With DD-PBE0 on HSE06 geometries, we obtain for Ge on Y's site next to interstitial O in cubic Y2O3 [Ia-3] (charge +2, spin 1/2, on the Y site with 6 O at a mean 2.28 Å, about C1 symmetry, nucleus: Y with 7 O at 2.23 to 2.54 Å, 2.26 Å from the atom with the most spin) a spin density integrated over the atom's Voronoi cell of -0.011 electrons. Calculations on free-standing rs-AlN(100) (bulk space group Fm-3m, thickness of 8 cation layers) (2×2 cell, with 2 H2O taken up on each face per 32 Å² cell) with r2SCAN on r2SCAN+rVV10 geometries (remark: the same calculation in r2SCAN+rVV10 missed its lab check; it may have no barrier to the lower form; only metastable) yield a surface energy per unit area (mean of both faces, relative to the crystal and free H2O at 0 K) of -0.7 J/m^2 and a binding energy per adsorbed H2O relative to the pristine film (negative for favorable binding) of -2.303 eV. Calculations on the gas-phase dissociative ionization e⁻ + MnCp(CO)(CNMe) → Mn(CO)(CNMe) + Cp⁺ + 2 e⁻ (CNMe: methyl isocyanide) with r2SCAN-D4//ωB97X-D3(BJ) (remark: not checked against measurements; a ground state's spin is unsure) yield a 0 K thermochemical threshold energy of 11.66 eV. With RPBE on rescaled r2SCAN geometries, we obtain for a free-standing 1.14 nm thick (110) film of Cu [Fm-3m] (9 atomic layers, with 5.5 H atoms/nm² adsorbed in an ordered layer on the top face, 300 K, current along [1-10]) (remark: not checked against measurements) a ballistic-limit G/W (chemical potential shift Δμ = -0.2 eV) of 9.50 G₀/nm, a ballistic-limit G/W (chemical potential shift Δμ = -0.1 eV) of 10.1 G₀/nm, a ballistic-limit G/W (chemical potential shift Δμ = +0.1 eV) of 9.94 G₀/nm and a ballistic-limit G/W (chemical potential shift Δμ = +0.2 eV) of 9.39 G₀/nm. With PBEsol on r2SCAN geometries, we obtain for Bi impurity in titanium trialuminide [I4/mmm, no. 139] (rich limits set by the pure elements or spontaneous vacancies, ignoring other compounds) (remark: the same calculation in r2SCAN missed its lab check; this route is in doubt) a Ti-rich equilibrium activation enthalpy of diffusion via V_Al, with its most stable site as the zero of energy of 2.45 eV and an equilibrium Ea for Al-vacancy-assisted diffusion from the ground-state site, Al-rich of 2.99 eV. Calculations on the aqueous [Pt(CH3N5)(OH)4(H2O)] complex (octahedral, singlet, ligand bound by 1 ring N, protonated at ring N; ligand, in any protonation state: 5-aminotetrazolate) with ωB97M-V/SMD//B3LYP-D4 with no outer waters yield a highest occupied orbital eigenvalue εH of -9.498 eV, a LUMO energy (may be a diffuse state) of 0.351 eV, a gas-to-solution transfer energy (continuum solvent model) of -171.2 kJ/mol and a molecular electric dipole moment of 12.47 D. With DFT (PBEsol), we obtain for ZnO, layered hexagonal, buckling suppressed by constraint, Mn dopant on 25% of cation sites (stress-free, one quasi-random Zn36Mn12O48 cell) (remark: not checked against measurements; an electronic state is unsure; a structure has almost no gap, so the k-mesh may be too coarse; sensitive to the k-mesh or electronic state) a ΔE vs. wurtzite (B4) of 98.4 meV per formula unit. With PBEsol on HSE06 geometries, we obtain for the In_Ga–V_Ga complex in wurtzite gallium nitride (charge -2, spin 1/2, about Cs symmetry) a total spin-up minus spin-down population of the Ga atoms of 0.00 electrons, a total spin-up minus spin-down population of the In atoms of 0.00 electrons and a total spin-up minus spin-down population of the N atoms of 1.00 electrons. With collision theory for hard spheres 5 Å across, we obtain for GaF3 + In(CH3)3 → Ga(CH3)F2 + In(CH3)2F (gas-phase ligand exchange) (remark: not checked against measurements; no saddle was found, and the real rate may be far lower; the pair may be trapped as a complex) a base-10 logarithm of an upper limit to the limiting high-pressure rate constant k∞ in cm³ molecule⁻¹ s⁻¹ at 100 °C of -9.6, a base-10 logarithm of an upper limit to the limiting high-pressure rate constant k∞ in cm³ molecule⁻¹ s⁻¹ at 200 °C of -9.5, a base-10 logarithm of an upper limit to the limiting high-pressure rate constant k∞ in cm³ molecule⁻¹ s⁻¹ at 300 °C of -9.5 and a base-10 logarithm of an upper limit to the limiting high-pressure rate constant k∞ in cm³ molecule⁻¹ s⁻¹ at 400 °C of -9.5. With ωB97M-V//ωB97X-D3(BJ), we obtain for the gas-phase ligand exchange Ru(CH3)Cp(CO)2 + Zn(C2H5)2 → Ru(C2H5)Cp(CO)2 + Zn(C2H5)(CH3) (remark: not checked against measurements; DFT didn't confirm the whole path; a lower saddle may exist; part of the path wasn't followed, so the barrier may be higher) a H(TS) − ΣH(isolated reactants) at 298 K for the singlet path of 168.3 kJ/mol. With TASK, we obtain for a C vacancy near the interface of nitrided SiO2 on the polar faces of 4H-SiC (0.8 Å into the 4H-SiC from interface 2, the C face, (000-1), of 4H-SiC against nitrided SiO2, at a site bonded to 1 O + 3 Si) (remark: one site in one model; a metastable level in HSE06; the defect moves or rebonds away from this site; the same calculation in HSE06 missed its lab check) a Fermi level above the 4H-SiC VBM at which charge states +2 and +1 have equal formation energy of 0.63 eV. Calculations on a Cr atom (in C5CrO5; bonded to 5 C, and to O of the surface) of the adsorbed product of the step Cr(CO)6 → Cr(CO)5* + CO on hydroxylated α-Al2O3(0001) termination with 15.3 μ-OH/nm² (coverage 0.73 per nm²) with r2SCAN+rVV10 (remark: the product may have lower forms) yield a minimum bond distance r_min(Cr–C) of 1.82 Å, a longest Cr-C bond distance of 1.90 Å, a Cr–O bond length to the surface of 2.30 Å and a height along the surface normal, measured from the adsorbate-free slab's topmost heavy atom of 2.5 Å. Calculations on interstitial H (charge 0; as H on metal; nearest metals Zn at 1.7 Å, Zn at 1.7 Å, Zn at 2.6 Å, Zn at 2.8 Å and Zn at 2.9 Å) in amorphous In-Zn-O with In:Zn = 1:5 with HSE06 hybrid DFT (remark: not checked against measurements; a learned potential made the glass) yield a negative-U indicator E(q) − [E(q+1) + E(q−1)]/2, positive if this form is never stable, counting only the hydride at -1 of 2.00 eV. Calculations on a PKA on the As sublattice of InGaAs2 (CuAu-ordered zinc blende structure, bonded to 2 Ga and 2 In, 144-atom cell at 0 K, kicked along [1 -0.47 -0.69], 56° from pointing at a bonded neighbour, on a line that passes 1.2 Å from the In atom 4.8 Å ahead, one trajectory after a recoil of 13.1 eV) with r2SCAN molecular dynamics yield an instantaneous KE of the primary recoil (t = 61.86 fs) of 4.31 eV, an instantaneous KE of the primary recoil (t = 89.78 fs) of 2.22 eV, an instantaneous KE of the primary recoil (t = 136.16 fs) of 0.83 eV, an instantaneous KE of the primary recoil (t = 203.66 fs) of 0.88 eV, an instantaneous KE of the primary recoil (t = 300.84 fs) of 0.07 eV and an instantaneous KE of the primary recoil (t = 450.84 fs) of 0.14 eV. With r2SCAN on HSE06 geometries, we obtain for the Mo_In–V_In complex in cubic indium oxide (charge +1, spin 1/2, on the In site with 6 O at a mean 2.18 Å and the In site with 6 O at a mean 2.19 Å, about C1 symmetry, nucleus: In with 6 O at 2.07 to 2.30 Å, 2.3 Å from the atom with the most spin) (remark: this charge is never the stable one; the isotropic part lacks core polarization) an isotropic hyperfine coupling constant a_iso for ¹¹⁵In of -167 MHz and an axial hyperfine parameter b for indium-115 (with A∥ = a + 2b) of -2.39 MHz. Calculations on a Zn atom (bonded to 5 O; to 4 O without the defect; 2.22 Å from the defect) at interstitial H (charge -1; as a hydroxyl; nearest metals Zn at 2.2 Å, In at 2.4 Å, In at 2.6 Å, Zn at 2.7 Å and Zn at 2.8 Å) in a-In–Ga–Zn–O with cation ratio In:Ga:Zn = 2:1:3 with r2SCAN meta-GGA (remark: such values missed their lab check; a learned potential made the glass; it may ionize in a larger cell; metals trap two of the electrons, and in HSE06 such forms are almost never as stable as charge +1) yield a C_Q(⁶⁷Zn) of -15.9 MHz and an EFG asymmetry parameter η of 0.66. Calculations on the reaction MoOBr* → MoBr* + O* on Si-terminated Mo3Si(110) precovered with 8.9 O per nm² (1.35 nm² cell) with r2SCAN+rVV10//rev-vdW-DF2 (remark: the same calculation in rev-vdW-DF2 missed its lab check on clean surfaces' barriers; the surface itself rearranges; the layer has a lower arrangement that the search missed; the layer rearranges into a higher form than its reference, and a lower one may exist) yield an activation energy (Ea) relative to the adsorbed reactant state of 0.70 eV. With r2SCAN + one-dimensional multiphonon theory with HSE06 coupling, we obtain for F on O's site in wurtzite BeO [P63mc] (net spin 1 μB at charge -2 and 0 μB at charge -3, in a metastable form at charge -2) (remark: it has rearranged away from the named sites; one charge is never the lowest (negative U); one vibration describes it poorly; the repulsion is overstated; depends on where the coupling is taken; such values missed their lab check badly, and real capture can be far faster) a direct multiphonon electron capture cross-section at 300 K, charge state -2 of 2.6e-24 cm². Calculations on gaseous ZnBr (name: zinc monobromide) with binary-encounter-Bethe (BEB) theory on G0W0 levels//ωB97X-D3(BJ) (remark: not checked against measurements) yield a total electron-impact ionization cross section at 10 eV of 0.161 Å², a total electron-impact ionization cross section at 12 eV of 0.869 Å², a total electron-impact ionization cross section at 15 eV of 2.28 Å², a total electron-impact ionization cross section at 20 eV of 4.10 Å², a total electron-impact ionization cross section at 30 eV of 6.32 Å² and a total electron-impact ionization cross section at 50 eV of 7.78 Å². With r2SCAN molecular dynamics, we obtain for the recoil ejection of O from the surface of chlorinated monoclinic HfO2(-111) with 2.3 terminal and 6.9 bridging Cl per nm² (kick along the outward normal to the O atom, which has 4 O-Hf bonds to the surface and lies 3.14 Å below the highest atom, 1.31 nm² cell at 0 K, one trajectory after a recoil of 13.65 eV) an O restoring force (t = 4.25 fs) of 3.15 eV/Å, an O restoring force (t = 8.78 fs) of 5.31 eV/Å, an O restoring force (t = 13.02 fs) of 6.71 eV/Å, an O restoring force (t = 19.13 fs) of 3.97 eV/Å, an O restoring force (t = 26.32 fs) of 0.77 eV/Å and an O restoring force (t = 32.56 fs) of 1.42 eV/Å. Calculations on the Mg_Si–Mg_Si complex in α-quartz silica [P3221, no. 154] (charge -1, spin 1/2, about C1 symmetry, nucleus: Mg with 4 O at 1.83 to 2.25 Å, part of the defect, 2.25 Å from the atom with the most spin) with HSE06 hybrid DFT (remark: the isotropic part lacks core polarization) yield a ²⁵Mg A-tensor eigenvalue closest to zero of 1.03 MHz, a ²⁵Mg A-tensor eigenvalue ranked second by absolute value of 1.83 MHz and a ²⁵Mg principal hyperfine coupling constant of largest magnitude of 1.86 MHz. Calculations on the band of the O-H stretch of weakly hydrogen-bonded OH bonded to three La (the higher in wavenumber of 2 such; one mode per cell) at the reacting site before the step O-H* + O-HfCl3* → (O)2HfCl2* + HCl (earlier: HfCl4 binds at O-H and loses Cl as HCl) on hydroxylated (0001) face of La2O3 in the hexagonal phase with an areal density of 10.0 OH per nm² (1.2 nm² cell) with DFT (PBEsol) (remark: such values missed their lab check in r2SCAN+rVV10; one of several forms of this termination) yield a harmonic wavenumber of 3587 cm⁻¹. With r2SCAN meta-GGA, we obtain for a freestanding 1.09-nm-thick (111)-oriented thin film of Al2Sc [Fd-3m, no. 227] (9 atomic layers, both faces Al-terminated and cut 1.64 Å above the next Sc layer, 300 K, current along [10-1], by projection on atomic spheres) a G_layer/G_total (ballistic, layer 1 from the top, Al) of 7.3 %, a G_layer/G_total (ballistic, layer 2 from the top, Sc) of 17.7 %, a G_layer/G_total (ballistic, layer 3 from the top, Al) of 1.9 %, a G_layer/G_total (ballistic, layer 4 from the top, Sc) of 20.9 % and a G_layer/G_total (ballistic, layer 5 from the top, Al) of 4.5 %. Calculations on N on O's site next to Sc on Hf's site in HfZrO4 [Pc] (polar orthorhombic phase, Hf and Zr in alternate (001) planes, charge 0, at a 3-fold site of O, C1 symmetry, local vibrational mode: the only one, mainly a stretch of O-N) with RPBE at r2SCAN's lattice (remark: its lab check passed, but had no case like this; may lie within the host's longitudinal optical band) yield a harmonic wavenumber of 782 cm⁻¹.